Computed values

With SOGGA, we obtain for the (010) Ba6IrO2 surface (C2/m) (film 8.7 angstroms in thickness) a near-Fermi-level density of states (DOS, window half-width ≈ 0.2 eV) of 0.631 states/eV per atom.

With HSE, we obtain for Mg_Sb in BaCuSbSe3 (P-1) (substitution level 1/6) (remark: doubtful: it includes the strain energy of another functional's geometry) a substitutional energy of -2.1 eV.

Calculations on the (100) surface of Sr2IrO3 (Immm) (3.6 Å film) with r2SCAN+D3(BJ) yield a near-Fermi-level density of states (DOS, window half-width ≈ 0.2 eV) of 0.458 states/eV per atom.

Calculations on In8N3As5 (I-4m2) with optB88-vdW yield a near-Fermi-level density of states (DOS, window half-width ≈ 0.4 eV) of 0.239 states/eV per atom.

With DD-r2SCANH, we obtain for SrZrO3 (Pmc21) a theoretical VBM–CBM gap of 5.7 eV.

With r²SCAN, we obtain for Cd_Sb in Zr4Bi2Sb (I-42d) (substitution level 1/4) a length of lattice vector a of 8.742 Å, a c lattice constant of 8.797 Å, a mean dopant-site bond length (CN = 8) of 3.041 Å and a volume change per atom of -0.255 %.

Calculations on P_Ge (site 4 of 7) in SnGe5 (Pmm2) (substitution level 1/20) with SevenNet-l3i5 (machine-learned potential) yield a substitutional energy of 0.2 eV.

Calculations on Ge7Si3 (Cm) with B3LYP yield a theoretical maximum gap around the Fermi energy of 1.471 eV and a theoretical energy gap between occupied and unoccupied states of 1.471 eV.

Calculations on NaAg3ZrSe3S (R3m) with HSE yield a theoretical VBM–CBM gap of 2.1 eV.

Calculations on the (100) TaMo surface (C2/m) (film 7.9 angstroms in thickness) with HISS (remark: doubtful) yield a near-Fermi-level density of states (DOS, window half-width ≈ 0.2 eV) of 0.409 states/eV per atom.

With GGA-PBEsol, we obtain for the (100) surface of CsO2Cl (Cmcm) (12.9 Å film) an IP of 4.7 eV.

Calculations on MgMnIn4S8 (R3m) with PET-OMat-S (machine-learned potential) yield an atomic volume of 23 Å^3/atom.

With HSE, we obtain for CaMg2AsP (Cmmm) a theoretical VBM–CBM gap of 0.8 eV.

Calculations on the (110) MnRhSb surface (F-43m) (film 8.5 angstroms in thickness) with HSE yield a net magnetization of 1.5 μB per atom.

With GGA-PBEsol, we obtain for the (001) Zr2CuGe4 surface (Cmcm) (film 3.8 angstroms in thickness) an average distance from each atom to its closest neighbor of 2.516 Å, a film thickness measured between the outermost atomic centers of 2.566 Å and a shortest interatomic distance of 2.291 Å.

Calculations on the (100) surface of Fe5Co3 (I4/mmm) (9.9 Å film) with HISS (remark: doubtful: the cells may be in different spin or electronic states, so their differences needn't come from the stated change) yield a near-Fermi-level density of states (DOS, window half-width ≈ 0.2 eV) of 0.117 states/eV per atom and a degree of spin polarisation around E_F of 75.28 %.